First-principles data

Crystal, Case, Theory, Wiberg bond index (WBI) for the Ge-H bond to the departing group, Intrinsic atomic orbital partial charge on the central germanium atom [e], IAO atomic charge on the departing H atom [e]
the second transition state in the aqueous oxidation of the Ge-H bond of GeF3-H by HO2⁻, "3 further explicit waters, etchant at 1 mol/L, multistep oxidation; at this point: 4 H transfers", ωB97M-V/SMD//B3LYP-D4, 0.86, 1.61, -0.12